DFT results

compound	space group	case	method	remark	result
Ga7AlP8	No. 216	electrons	HSE06+SOC	-	S (300 K, doping 1e+18 cm⁻³) -520 μV K⁻¹; S (300 K, doping 1e+19 cm⁻³) -323 μV K⁻¹; S (300 K, doping 1e+20 cm⁻³) -137 μV K⁻¹; S (300 K, doping 1e+21 cm⁻³) -43 μV K⁻¹
Cs2LiNbS4	P-1	electrons	HSE06+SOC	-	S (300 K, doping 1e+18 cm⁻³) -600 μV K⁻¹; S (300 K, doping 1e+19 cm⁻³) -403 μV K⁻¹; S (300 K, doping 1e+20 cm⁻³) -217 μV K⁻¹; S (300 K, doping 1e+21 cm⁻³) -84 μV K⁻¹
Sb4Te3Se3	No. 8	electrons	HSE06+SOC	-	S (300 K, doping 1e+18 cm⁻³) -139 μV K⁻¹; S (300 K, doping 1e+19 cm⁻³) -83 μV K⁻¹; S (300 K, doping 1e+20 cm⁻³) -48 μV K⁻¹
Cu2O	P21/m	electrons	r2SCAN+SOC	The undoped crystal's own electrons and holes change the coefficient by 10 μV/K or more up to 10¹⁹ per cm³ at 300 K, up to 10¹⁹ at 600 K and up to 10²⁰ at 900 K, and the second set's often at heavier doping and lower temperature too. Those values, of which some even have their sign reversed, hang on the overlap, and on giving electrons and holes the same relaxation time. r2SCAN can close a real gap. HSE06 gives these bands a gap of 0.35 eV	S (300 K, doping 1e+18 cm⁻³) 1 μV K⁻¹; S (300 K, doping 1e+19 cm⁻³) -1 μV K⁻¹; S (300 K, doping 1e+20 cm⁻³) -20 μV K⁻¹
Sc3InS6	No. 146	electrons	r2SCAN+SOC	-	S (300 K, doping 1e+18 cm⁻³) -616 μV K⁻¹; S (300 K, doping 1e+19 cm⁻³) -418 μV K⁻¹; S (300 K, doping 1e+20 cm⁻³) -227 μV K⁻¹; S (300 K, doping 1e+21 cm⁻³) -73 μV K⁻¹
Zn2TeS	Cm	electrons	r2SCAN+SOC	-	S (300 K, doping 1e+18 cm⁻³) -259 μV K⁻¹; S (300 K, doping 1e+19 cm⁻³) -98 μV K⁻¹; S (300 K, doping 1e+20 cm⁻³) -28 μV K⁻¹
As5Te7I	Cm	electrons	HSE06+SOC	-	S (300 K, doping 1e+18 cm⁻³) -465 μV K⁻¹; S (300 K, doping 1e+19 cm⁻³) -274 μV K⁻¹; S (300 K, doping 1e+20 cm⁻³) -111 μV K⁻¹; S (300 K, doping 1e+21 cm⁻³) -23 μV K⁻¹
δ′-niobium nitride	No. 194	electrons	r2SCAN+SOC	The undoped crystal's own electrons and holes change the coefficient by 10 μV/K or more up to 10²¹ per cm³ at 300 K, up to 10²¹ at 600 K and up to 10²¹ at 900 K, and the second set's often at heavier doping and lower temperature too. Those values, of which some even have their sign reversed, hang on the overlap, and on giving electrons and holes the same relaxation time. r2SCAN can close a real gap. HSE06 gives these bands no gap	S (300 K, doping 1e+18 cm⁻³) 6 μV K⁻¹; S (300 K, doping 1e+19 cm⁻³) 6 μV K⁻¹; S (300 K, doping 1e+20 cm⁻³) 6 μV K⁻¹; S (300 K, doping 1e+21 cm⁻³) 5 μV K⁻¹
NdSeF	No. 129	holes	r2SCAN+SOC	-	S (300 K, doping 1e+18 cm⁻³) 464 μV K⁻¹; S (300 K, doping 1e+19 cm⁻³) 271 μV K⁻¹; S (300 K, doping 1e+20 cm⁻³) 104 μV K⁻¹; S (300 K, doping 1e+21 cm⁻³) 30 μV K⁻¹
Sr2Bi2O2Te3	C2/m	electrons	HSE06+SOC	-	S (300 K, doping 1e+18 cm⁻³) -533 μV K⁻¹; S (300 K, doping 1e+19 cm⁻³) -341 μV K⁻¹; S (300 K, doping 1e+20 cm⁻³) -184 μV K⁻¹; S (300 K, doping 1e+21 cm⁻³) -69 μV K⁻¹
ZnInGaSe4	No. 82	holes	r2SCAN+SOC	-	S (300 K, doping 1e+18 cm⁻³) 505 μV K⁻¹; S (300 K, doping 1e+19 cm⁻³) 314 μV K⁻¹; S (300 K, doping 1e+20 cm⁻³) 152 μV K⁻¹; S (300 K, doping 1e+21 cm⁻³) 53 μV K⁻¹
fluorite-type radium fluoride	-	electrons	r2SCAN+SOC	-	S (300 K, doping 1e+18 cm⁻³) -386 μV K⁻¹; S (300 K, doping 1e+19 cm⁻³) -197 μV K⁻¹; S (300 K, doping 1e+20 cm⁻³) -60 μV K⁻¹
AgScHfS4	No. 74	holes	r2SCAN+SOC	The undoped crystal's own electrons and holes change the coefficient by 10 μV/K or more up to 10¹⁸ per cm³ at 900 K, and the second set's often at heavier doping and lower temperature too. Those values hang on the gap, and on giving electrons and holes the same relaxation time. r2SCAN usually makes a gap too narrow. HSE06 gives these bands a gap of 1.55 eV	S (300 K, doping 1e+18 cm⁻³) 466 μV K⁻¹; S (300 K, doping 1e+19 cm⁻³) 277 μV K⁻¹; S (300 K, doping 1e+20 cm⁻³) 139 μV K⁻¹; S (300 K, doping 1e+21 cm⁻³) 55 μV K⁻¹
TbPdAs	Pnma	holes	DFT-HSE06	-	S (300 K, doping 1e+18 cm⁻³) 17 μV K⁻¹; S (300 K, doping 1e+19 cm⁻³) 75 μV K⁻¹; S (300 K, doping 1e+20 cm⁻³) 37 μV K⁻¹
Al2SiS	I-42d	electrons	r2SCAN+SOC	-	S (300 K, doping 1e+18 cm⁻³) -424 μV K⁻¹; S (300 K, doping 1e+19 cm⁻³) -234 μV K⁻¹; S (300 K, doping 1e+20 cm⁻³) -88 μV K⁻¹; S (300 K, doping 1e+21 cm⁻³) -28 μV K⁻¹
YAgMgTe3	No. 11	electrons	r2SCAN+SOC	The undoped crystal's own electrons and holes change the coefficient by 10 μV/K or more up to 10¹⁹ per cm³ at 900 K, and the second set's often at heavier doping and lower temperature too. Those values hang on the gap, and on giving electrons and holes the same relaxation time. r2SCAN usually makes a gap too narrow. HSE06 gives these bands a gap of 0.89 eV	S (300 K, doping 1e+18 cm⁻³) -413 μV K⁻¹; S (300 K, doping 1e+19 cm⁻³) -220 μV K⁻¹; S (300 K, doping 1e+20 cm⁻³) -67 μV K⁻¹
RbPt2Se3	No. 166	electrons	HSE06+SOC	-	S (300 K, doping 1e+18 cm⁻³) -476 μV K⁻¹; S (300 K, doping 1e+19 cm⁻³) -281 μV K⁻¹; S (300 K, doping 1e+20 cm⁻³) -113 μV K⁻¹; S (300 K, doping 1e+21 cm⁻³) -29 μV K⁻¹
SrAl2Si2O8 (strontium aluminosilicate)	No. 15	electrons	HSE06+SOC	-	S (300 K, doping 1e+18 cm⁻³) -395 μV K⁻¹; S (300 K, doping 1e+19 cm⁻³) -205 μV K⁻¹; S (300 K, doping 1e+20 cm⁻³) -63 μV K⁻¹
Na2TiO3	No. 15	electrons	r2SCAN+SOC	-	S (300 K, doping 1e+18 cm⁻³) -671 μV K⁻¹; S (300 K, doping 1e+19 cm⁻³) -473 μV K⁻¹; S (300 K, doping 1e+20 cm⁻³) -279 μV K⁻¹; S (300 K, doping 1e+21 cm⁻³) -114 μV K⁻¹
FeZrTe	No. 216	holes	r2SCAN+SOC	The undoped crystal's own electrons and holes change the coefficient by 10 μV/K or more up to 10¹⁸ per cm³ at 900 K, and the second set's often at heavier doping and lower temperature too. Those values hang on the gap, and on giving electrons and holes the same relaxation time. r2SCAN usually makes a gap too narrow. HSE06 gives these bands a gap of 1.77 eV	S (300 K, doping 1e+18 cm⁻³) 676 μV K⁻¹; S (300 K, doping 1e+19 cm⁻³) 478 μV K⁻¹; S (300 K, doping 1e+20 cm⁻³) 283 μV K⁻¹; S (300 K, doping 1e+21 cm⁻³) 113 μV K⁻¹
CdO	Fm-3m	electrons	HSE06+SOC	-	S (300 K, doping 1e+18 cm⁻³) -266 μV K⁻¹; S (300 K, doping 1e+19 cm⁻³) -101 μV K⁻¹; S (300 K, doping 1e+20 cm⁻³) -26 μV K⁻¹
BaGa2Se2S2	Cccm	holes	HSE06+SOC	-	S (300 K, doping 1e+18 cm⁻³) 516 μV K⁻¹; S (300 K, doping 1e+19 cm⁻³) 321 μV K⁻¹; S (300 K, doping 1e+20 cm⁻³) 146 μV K⁻¹; S (300 K, doping 1e+21 cm⁻³) 33 μV K⁻¹
Na4SnO3	No. 9	holes	r2SCAN+SOC	-	S (300 K, doping 1e+18 cm⁻³) 618 μV K⁻¹; S (300 K, doping 1e+19 cm⁻³) 421 μV K⁻¹; S (300 K, doping 1e+20 cm⁻³) 230 μV K⁻¹; S (300 K, doping 1e+21 cm⁻³) 84 μV K⁻¹
Ag2Hf(BO3)2	No. 12	holes	r2SCAN+SOC	-	S (300 K, doping 1e+18 cm⁻³) 667 μV K⁻¹; S (300 K, doping 1e+19 cm⁻³) 469 μV K⁻¹; S (300 K, doping 1e+20 cm⁻³) 274 μV K⁻¹; S (300 K, doping 1e+21 cm⁻³) 105 μV K⁻¹